Calculations on a free-standing (011) film of 12 cation layers cut from polar orthorhombic (Pca21) Hf0.5Zr0.5O2 (polar axis c, Hf and Zr in alternate planes, 1×2 cell, with 1 × (O²⁻ added on the positive face and O²⁻ taken off on the negative face) per 75 Å² cell) with LDA on r2SCAN+rVV10 geometries (remark: not checked against measurements; the bare film is only metastable) yield a (E − E_bare)/N for N charge pairs placed on the film's surfaces of -3.495 eV.

With BEEF-vdW on rev-vdW-DF2 geometries, we obtain for an ordered monolayer of the silanetriol C8H20O3Si (O-H* + R-Si(OH)3 → O-Si(OH)2R* + H2O, R = octyl) on monoclinic HfO₂(001) hydroxylated to 7.6 bridging OH nm⁻² (3.79 × 10¹⁴ molecules/cm², 1 per cell) (remark: this kind of calculation missed its lab check; such changes were mostly too negative; the silanes aren't cross-linked) a coating-induced vacuum level shift without band bending of -0.57 eV.

With DFT (r2SCAN), we obtain for an O atom (bonded to 1 In and 2 Zn; 3.46 Å from the defect) at an O vacancy with one H 2.8 Å away (charge -1; as H on metal; the missing O was bonded to 3 In; the metals nearest to the vacant site are In at 1.4 Å, Zn at 2.0 Å, Zn at 2.4 Å, In at 2.5 Å and Zn at 3.2 Å) in non-crystalline In-Zn oxide of metal composition In:Zn = 2:1 (remark: such values missed their lab check; a learned potential made the glass; the structure isn't a minimum in HSE06; it may ionize in a larger cell; metals trap two of the electrons, and in HSE06 such forms are almost never as stable as charge +1) a ¹⁷O quadrupole coupling constant (C_Q) of 4.76 MHz and an electric field gradient asymmetry parameter of 0.51.

With DFT (r2SCAN), we obtain for F at a vacancy of Ru near Ru on Al's site in Ru2Al3 [I4/mmm] (replacing one 2a Al atom) a Δr(F, nearest ideal Ru site) of 1.31 Å.